Calculated properties

According to DFT (PBE), a (110) slab of CaCl2 (Fm-3m, no. 225) (7.0 Å thick film) has a conduction band minimum below the vacuum level of 1.69 eV.
According to revPBE, a neutral H interstitial in Ge3Si3N8 (P31c) (28-atom cell) (remark: doubtful) has a total magnetization of the cell of 0.244 μB and a largest atomic spin magnetic moment of 0.007 μB.